Calculated properties

RPBE predicts that cadmium grain-boundary diffusion along the CSL Σ5 (310)[001] symmetric tilt boundary in face-centred cubic copper (remark: the same calculation in r2SCAN missed its lab check) has a substitutional cadmium energy relative to the most stable cadmium state there of 0.00 eV, an E(Cd_Cu + V_Cu pair) − E(most stable Cd state there) of 0.33 eV and an E(Cd interstitial or interstitialcy) − E(most stable Cd state there) of 0.22 eV.